Calculated properties

2H-BaNiO3 (space group P63/mmc), neutral O vacancy, O-rich by r²SCAN+U -> E_form 1.6 eV
monoclinic TiAs2O5 (space group P21/c), neutral O vacancy defect, O-rich by HSE06 hybrid DFT -> E_form 2.9 eV
tetragonal VYO4 (space group I41/amd), neutral O vacancy defect, O-rich by r²SCAN+U -> E_form 5.7 eV
Na3Sc2V3O12 (space group Ia-3d), neutral O vacancy, O-rich by r²SCAN+U -> E_form 5.3 eV
monoclinic HgAg2GeTeSe3 (space group Cm), neutral Ag vacancy defect, Ag-rich by r²SCAN+rVV10 -> E_form 0.3 eV
cubic Hf3ScN4 (space group Pm-3m), neutral N vacancy defect, N-rich by r2SCAN meta-GGA -> E_form 3.6 eV
rhombohedral RhCu6La7O21 (space group R-3), neutral Cu vacancy defect, Cu-rich by r2SCAN meta-GGA -> E_form 3.0 eV
tetragonal ordered In0.5Al0.5Sb (space group P-4m2), neutral Al vacancy defect, Al-rich by r²SCAN+rVV10 -> E_form 2.8 eV
K3LiMgNiAs2S2 (space group P2221), neutral S vacancy, S-rich by r2SCAN meta-GGA -> E_form 4.6 eV
cubic PaBiK2O6 (space group Pm-3m), neutral O vacancy defect, O-rich by r2SCAN meta-GGA -> E_form 0.6 eV
orthorhombic PdBaSe2 (space group Cmcm), neutral Se vacancy defect, Se-rich by r2SCAN meta-GGA -> E_form 2.1 eV
Al4SnTe4 (space group I-4), neutral Al vacancy, Al-rich by r²SCAN+rVV10 -> E_form 2.1 eV